First-principles data

Calculations on KRb₂Cl₃ (P3̄m1) with hybrid DFT (HSE06) yield a calculated smallest direct gap of 6.252 eV.
With DFT (PBEsol), we obtain for CoIrNb (P6₃/mmc) (+1.2% uniaxial strain parallel to [112̄0]) a lowest optical phonon at the zone centre (negative if imaginary) of 99.79 cm⁻¹.
With vdW-DF3-opt1, we obtain for IrLaH₆ (R3̄m) (+1.2% equibiaxial strain in (112̄0)) a volume of 9 Å³/atom.
Calculations on IrTiGe (F4̄3m) with PBEsol+SOC yield a volume of 17 Å³/atom.
Calculations on CsOsF6 (R-3) (+1.5% uniaxial strain along [1-100]) with DFT (r2SCAN) (remark: without LO-TO splitting) yield a top optical phonon of 674 cm-1.
With DFT (r2SCAN), we obtain for ZrCu₄S₄ (I4̄2m) (+0.8% equibiaxial strain in (110)) a lattice constant a of 5.551 Å, a lattice constant c of 10.83 Å, a density of 4.716 g/cm³, a mean distance to the nearest neighbour of 2.333 Å, a shortest distance from Zr to its first shell of neighbours of 2.405 Å and a longest distance from Zr to its first shell of neighbours of 2.413 Å.
With hybrid DFT (HSE06), we obtain for CdNaCsSe₂ (I4̄m2) a calculated band gap of 2.2 eV.
With DFT (r2SCAN), we obtain for AlIn₃N₃P (Cm) a lowest optical phonon at the zone centre (negative if imaginary) of 104.1 cm⁻¹.
Calculations on IrHf (P4/mmm) with MS2 yield an energy of formation of -0.8 eV/atom. In experiments on IrHf (phase not stated), the formation enthalpy is -196.1 kJ/mol (crystal structure not reported).
With rSCAN, we obtain for PtW (P4/nmm) an energy of formation of -0.2 eV/atom.
With DFT (PBEsol), we obtain for Li2HgSiS3Se (Cm) a calculated smallest direct gap of 1.824 eV.
With DFT (r2SCAN), we obtain for Ga₂S₂Te (Cc) (+1.5% uniaxial strain parallel to [100]) (remark: without LO-TO splitting) a top optical phonon of 386 cm-1.
Calculations on SnCuSc₂ (P4/mmm) with SevenNet-0 (machine-learned potential) (remark: doubtful: it relaxed to a cell whose proportions differ from the given one's by over 8%) yield a bulk modulus of 83 GPa.
With DFT (PBEsol), we obtain for MnTa₅ (P4/mmm) a bulk modulus of 221 GPa.
Calculations on RuV (P4/mmm) with HISS+SOC (remark: without LO-TO splitting) yield a top optical phonon of 118 cm-1.
With DFT (r2SCAN), we obtain for GaAl₂Rh₃Ir₃Sc₃ (Imm2) a mean distance from Al to its 8 nearest neighbours of 2.676 Å.
With r²SCANh, we obtain for Au₃Na₂KSbAs (R3m) a calculated smallest direct gap of 0.971 eV.
Calculations on Sc3Rh3Ge2Si (P-62m) with hybrid DFT (HSE06) (remark: doubtful: it includes the strain energy of another functional's geometry) yield an energy of formation of -1.3 eV/atom.
Calculations on ZnIn₂Ba₃ (P4/mmm) (in the Ba₃Mg₂Zn lattice) with HISS+SOC yield a calculated band gap of 0.0 eV.
With DFT (PBEsol), we obtain for Al2B2PAs3 (Cm) an energy of formation of -0.1 eV/atom.
With PET-OMAD-S (machine-learned potential), we obtain for MgCdSi2SbAs3 (P1) a bulk modulus of 58 GPa.
Calculations on AuSr₂ (P3̄m1) with SevenNet-l3i5 (machine-learned potential) yield a highest zone-centre vibration of the computed cell of 113.1 cm⁻¹.
With hybrid DFT (HSE06), we obtain for Al₂Pd (Fm3̄m) a density of states within about 0.4 eV of the Fermi level of 0.356 states/eV per atom.
With PET-OMAD-S (machine-learned potential), we obtain for SnIrCa (P4/nmm) (at 4.5 GPa) (remark: without LO-TO splitting) a top optical phonon of 225 cm-1.